First-principles data

Crystal, Space group, Case, Method, Remark, ΔE_sub [eV]
tetragonal AuPt, P4/mmm, "In(Au) center (next to 8 Au and 4 Pt), 1 in 12", PET-OMat-S (machine-learned potential), -, -0.96
wurtzite carborundum, -, "In(Si) center, 1 in 18", WC, doubtful: it includes the strain energy of another functional's geometry, 4.20
rhombohedral GaInO3, R32, "Pb(Ga) center, 1 in 8", MACE-MPA-0+D3(BJ) (machine-learned potential), -, 2.88
hexagonal O8Sn3Zn2, P63mc, "Bi(Zn) center (6-fold site), 1 in 4", LAK, doubtful: it includes the strain energy of another functional's geometry, 2.56